Computed values

At the r2SCAN level, SrIrGa (P4/nmm) shows a DOS(EF) (with SOC) of 0.26 per eV per atom.
According to r2SCAN, Pt₁₅CoMn₄ (P4/mmm, No. 123) has a DOS(EF) (with SOC) of 0.79 per eV per atom and a cohesive energy Ec including the spin-orbit interaction of 5.15 eV per atom.
At the r2SCAN level, TlPd₅Se (P4/mmm, No. 123) shows a DOS(EF) (with SOC) of 0.46 per eV per atom.
According to r²SCAN+rVV10, IrCo₃Se₈ (C2/m, No. 12) has a DOS(EF) (with SOC) of 0.63 per eV per atom.
At the r2SCAN level, Sn₂Al₃IrLa₃ (P-62m, No. 189) shows a DOS(EF) (with SOC) of 0.28 per eV per atom.
According to r2SCAN, Ni₄La₂Sb₃P (P-4m2, No. 115) has a DOS(EF) (with SOC) of 0.38 per eV per atom.
At the r²SCAN+U level, Ti₄Am₃YO₁₂ (P1, No. 1) shows a DOS(EF) (with SOC) of 0.46 per eV per atom.
According to r2SCAN, SnZrMg₂ (P4/mmm, No. 123) has a DOS(EF) (with SOC) of 0.36 per eV per atom.
According to r2SCAN, PtNb₂S₅ (C2/m, No. 12) has a DOS(EF) (with SOC) of 0.12 per eV per atom and a cohesive energy Ec including the spin-orbit interaction of 5.08 eV per atom.
At the r2SCAN level, Al₂PtIrMn₂Ti₂ (P-4m2, No. 115) shows a DOS(EF) (with SOC) of 0.38 per eV per atom and a cohesive energy Ec including the spin-orbit interaction of 5.04 eV per atom.
At the r²SCAN+rVV10 level, Pt₅NiTe₁₂ (C2/m, No. 12) shows a DOS(EF) (with SOC) of 0.33 per eV per atom.
According to r²SCAN+rVV10, Bi₅Al₄Ba₅ (P4nc, No. 104) has a DOS(EF) (with SOC) of 0.43 per eV per atom.